{"formula": "reaction Ni(CH2CHCH2)(Cp)* → Ni(Cp)* + CH2CHCH2* on Ni/Si-terminated NiSi(111) precovered with 4.3 I per nm²", "case": "1.16 nm² of surface per periodic cell", "xc": "RPBE//rev-vdW-DF2", "remark": "the layer rearranges into a higher form than its reference, and a lower one may exist; any barrier to entering the layer is left out", "energy of the transition state relative to the gas-phase reactant [eV]": 2.16}